{"formula": "K2YbH2F2", "sg": "I4/mmm", "xc": "r2SCAN+rVV10", "magnetic moment per atom [μB/atom]": 0.00}
{"formula": "NiTa2S5", "sg": "Cmcm", "xc": "DFT-PBE", "ρ_calc [g cm⁻³]": 5.32, "formation energy with respect to competing phases [meV atom⁻¹]": -29, "atomisation energy per atom [eV/atom]": 5.49, "total density of states (TDOS) at EF [per eV per atom]": 0.19}
{"formula": "sodium metathioantimonite (NaSbS2)", "sg": "Cc", "xc": "r2SCAN+rVV10, averaged at 300 K", "average hole effective mass [m₀]": 0.55}
{"formula": "NaNbTe2", "sg": "P-6m2", "xc": "r2SCAN+rVV10", "cell volume per atom [Å³ per atom]": 25.3}